DFT results

We ran r2SCAN with HSE06 band edges on a Zn monovacancy in ilmenite-type zinc metatitanate (R-3) (growth conditions most conducive to defect formation) (remark: further charges may be stable) and found that its formation energy with Fermi level at valence band top (charge +3) is 0.79 eV, its formation energy with Fermi level at valence band top (charge +2) is 1.72 eV, its formation energy with Fermi level at valence band top (charge +1) is 3.04 eV, its formation energy with Fermi level at valence band top (charge 0) is 4.31 eV and its formation energy with Fermi level at valence band top (charge -2) is 6.08 eV.